CaSi6N8 [Imm2, No. 44] by PET-OMat-S (machine-learned potential) -> E_f -1.1 eV per atom
CrTaN2 [R-3m, No. 166] by MACE-MPA-0 (machine-learned potential) -> E_f -0.7 eV per atom
ScIn2GaO6 [R3, No. 146] by r2SCAN (remark: doubtful: it includes the strain energy of another functional's geometry) -> E_f -2.4 eV per atom
MnGaSe2Br [P2/m, No. 10] by PBE (remark: not the ground state; doubtful: it includes the strain energy of another functional's geometry) -> E_f -0.3 eV per atom
C2Si3 [Cm, No. 8] by PBE (remark: doubtful: it includes the strain energy of another functional's geometry) -> E_f 0.1 eV per atom
GeSiSb2Cl2 [Pmm2, No. 25] by r²SCAN+D3(BJ) -> E_f 0.0 eV per atom
VNiSi4 [R-3m] by PET-OMat-S (machine-learned potential) -> E_f -0.2 eV per atom
CsKO [F-43m, No. 216] by LDA -> E_f -1.3 eV per atom
Nb3MoSi8 [P2/m] by LAK (remark: doubtful: it includes the strain energy of another functional's geometry) -> E_f -0.3 eV per atom
Mg5ZnO6 [C2/m, No. 12] by PBEsol -> E_f -2.6 eV per atom
ZrMo3N4 [P-3m1, No. 164] by PBEsol -> E_f -0.8 eV per atom
ZnSnBi2 [R3m, No. 160] by LDA+SOC (remark: doubtful: it includes the strain energy of another functional's geometry) -> E_f 0.1 eV per atom
GeBiGaS4 [R3m, No. 160] by MACE-MPA-0 (machine-learned potential) (remark: doubtful: it includes the strain energy of another functional's geometry) -> E_f -0.3 eV per atom
VCr2Sn [Ama2, No. 40] by PBE -> E_f 0.1 eV per atom
VSnS3Se [P3m1] by PBE+D3(BJ) -> E_f -0.6 eV per atom
ScV2N2Br [P-6m2, No. 187] by LDA (remark: doubtful: it includes the strain energy of another functional's geometry) -> E_f -1.3 eV per atom
trirutile CoTa2O6, FM state by LDA (remark: doubtful: it includes the strain energy of another functional's geometry) -> E_f -2.6 eV per atom
cubic perovskite KGeI3 by r2SCAN -> E_f -0.9 eV per atom
Cu2PbZrSe4 [Pm, No. 6] by PET-OMat-S (machine-learned potential) -> E_f -0.6 eV per atom
FeCo9 [P-6m2, No. 187] by SevenNet-0 (machine-learned potential) -> E_f 0.0 eV per atom
LaNbS4 [I-4m2] by MACE-MPA-0 (machine-learned potential) -> E_f -1.2 eV per atom
TaW3Ge2Si6 [Cm, No. 8] by PBE (remark: doubtful: it includes the strain energy of another functional's geometry) -> E_f -0.2 eV per atom
CSn3 [Pm] by PBEsol -> E_f 0.5 eV per atom
GeSb2S4 [I-4m2, No. 119] by PBE (remark: doubtful: it includes the strain energy of another functional's geometry) -> E_f -0.1 eV per atom